Computed values

1. monoclinic As2SO2 (space group C2): rev-vdW-DF2 (remark: doubtful) lattice parameter b 4.319 Å
2. ferroelectric LiTaO3 (space group R3c), cadmium substituting for lithium (Cd_Li), site fraction 1/8: DFT-r2SCAN a-axis length 5.220 Å, unit cell dimension c 13.80 Å, mean distance between the dopant and its 6 nearest neighbours 2.348 Å, relative variation of the volume per atom 3.240 %
3. tetragonal CaLa2As2 (space group P4/mbm): OFR2 (remark: doubtful: it includes the strain energy of another functional's geometry) ΔHf -1.36 eV/atom
4. rhombohedral ordered Cs0.8K0.2H(11-20) surface (space group R-3m), film thickness 4.3 Å: GAM computed band gap 2.19 eV
5. tetragonal TiRuPtAl(110) surface (space group P4mm), film thickness 4.4 Å: DFT-r2SCAN avg. NN distance rNN 2.502 Å, slab thickness d between the centres of the outermost atoms 2.332 Å, minimum atomic pair distance r_min 2.429 Å
6. orthorhombic Cd2SnSe4 (space group Fmm2): DFT-PBEsol mh* (harmonic average over directions) 0.249 m_e
7. orthorhombic Hf3Mo2Pd(010) surface (space group Cmmm), film thickness 20.6 Å: MACE-MPA-0 (machine-learned potential) surface energy σ 2.30 J m⁻²
8. trigonal ZrPt3Se5Te3 (space group P3m1), iodine substituting for selenium (I_Se) (site 5 of 5), site fraction 1/15: r²SCAN+rVV10 a-axis length 3.865 Å, unit cell dimension c 22.63 Å, mean distance between the dopant and its 3 nearest neighbours 3.049 Å, relative variation of the volume per atom 1.911 %
9. 4H(b)-TaSe2, nickel substituting for tantalum (Ni_Ta) (site 2 of 2), site fraction 1/12: HISS max. atomic spin moment ms 1.320 μB
10. WTlOBr4 (space group C2/m), neutral Br vacancy (site 2 of 2), 28-atom cell: BEEF-vdW DOS near EF (about ±0.4 eV) 0.596 states/eV per atom
11. tetragonal MoIr(110) surface (space group P4/mmm), film thickness 9.7 Å: r²SCAN+SOC surface energy σ 3.38 J m⁻²
12. Ti2CO, film with its surfaces parallel to the (110) planes, approximately 8 Å thick: PBEsol+DMFT largest paramagnetic-state d-shell local moment at long times 0.152 μB, largest equal-time local magnetic moment of any d shell 1.546 μB, m*/m_band 1.217